DFT results

Compound & Symmetry & System & Method & Remark & Calculated VBM–CBM gap [eV] & observed \\
\hline
In1 Sb1 Se3 & - & isolated sheet & AM05 & - & 0.00 & - \\
monoclinic In1 O9 P3 & Cc & under biaxial strain of +1.6% in the (001) plane, other dimensions fixed & PBE0@PBE & - & 6.88 & unstrained In1 O9 P3 (phase not stated): band gap 5.6 eV \\
tetragonal F1 Sb1 Se2 Sr1 & P4/nmm & under biaxial strain of +2.4% in the (001) plane, other dimensions fixed & HSE & doubtful: the step to a band edge, which was taken from another method's bands, may not hold here & 0.20 & - \\
monoclinic As1 Ga3 N1 P1 & Cm & under biaxial strain of +1% in the (001) plane, other dimensions fixed & GGA-PBE & - & 0.00 & - \\
orthorhombic ordered Na₀.₅Li₀.₅MgF₃ & Amm2 & - & GLLB-SC & - & 12.90 & - \\
orthorhombic Al1 In3 N3 Sb1 & Pmm2 & - & HSE & - & 0.00 & - \\
cubic N2 W1 & Fd3̄m & +4.5% uniaxial deformation along [001], cell otherwise fixed & GGA-PBEsol & - & 0.55 & - \\
Hf2ZrO6 & Immm & - & WC & - & 3.40 & - \\
monoclinic Fe2 Ir1 Ni1 & P2/m & - & GGA-PBE & not the ground state & 0.00 & - \\
hexagonal Ca1 Li5 & P6/mmm & - & GGA-PBEsol & - & 0.00 & - \\
cinnabar-type HgTe & - & - & GLLB-SC & - & 0.62 & HgTe (F-43m): band gap 0.0 eV (300 K) \\
hexagonal ordered Ga₀.₅Sc₀.₅N & P6̄m2 & - & GW (G0W0 from PBEsol) & - & 1.20 & - \\
monoclinic ordered CuIn₀.₅Ga₀.₅O₂ & C2/m & +2% uniaxial deformation along [001], cell otherwise fixed & GGA-PBEsol & - & 0.40 & - \\
monoclinic C1 Ge1 Rb4 S2 Si2 & Cm & under uniaxial strain of +0.8% in the [100] direction & PBEsol+D3(BJ) & - & 1.15 & - \\
Au2CuSn3 & R-3c & - & GGA-PBEsol & - & 0.00 & - \\
monoclinic ordered Sn₀.₅Ge₀.₅Se₂ & P2₁/c & under uniaxial strain of +1.6% in the [010] direction & DFT-LDA & - & 0.00 & - \\
Sn & Cmmm & - & PW91 & - & 0.00 & Sn (α, Fd-3m): band gap 0.0 eV (0 K) \\
cubic SrRuO₃ & - & pressurized to 5 GPa & r²SCAN & - & 0.00 & SrRuO3 (phase not stated) at ambient pressure: band gap 0 eV (metallic, no gap) \\
orthorhombic Al1 B3 N4 & Imm2 & - & r²SCAN+D3(BJ) & - & 2.94 & - \\
rhombohedral ordered Cs₀.₅K₀.₅Cl & R3̄m & pressurized to 4 GPa & r²SCAN & - & 5.83 & - \\
PtPd2NiSi4 & Pm & +3% uniaxial strain along [010], other dimensions held & GGA-PBE & - & 0.00 & - \\
hexagonal Mo1 N4 Nb3 & P6̄m2 & - & r²SCAN & - & 0.00 & - \\
IrAl3 & R-3m & -2.4% uniaxial strain along [1-100] & r²SCAN & - & 0.00 & - \\
trigonal Ge1 Sc4 Te7 & P3̄m1 & - & rev-vdW-DF2 & - & 0.39 & - \\